{"compound": "a free-standing (011) film of 3 cation layers cut from monoclinic (P21/c) HfO2", "system": "bare", "method": "HSE06 on r2SCAN+rVV10 geometries", "remark": "not checked against measurements; the k-mesh can miss a band edge", "surface ionization potential on the side where the vacuum level lies higher [eV]": 7.91, "E_vac − E_VBM at the surface with the lower E_vac [eV]": 7.21, "electron affinity of the surface with the higher vacuum level [eV]": 2.99, "electron affinity (EA) on the lower-vacuum-level side [eV]": 2.29, "calculated band gap Eg (counting any surface states) [eV]": 4.92}
{"compound": "a free-standing (100) film of 4 cation layers cut from polar orthorhombic (Pca21) ZrO2", "system": "polar axis c, bare", "method": "one-shot HSE06 on r2SCAN+rVV10 orbitals and geometries", "remark": "this method missed its lab check; it may have no barrier to the lower form; only metastable; the k-mesh can miss a band edge", "ionization energy from the bulk VBM at the surface with the higher vacuum level [eV]": 8.80, "ionization energy from the bulk VBM at the surface with the lower vacuum level [eV]": 8.45}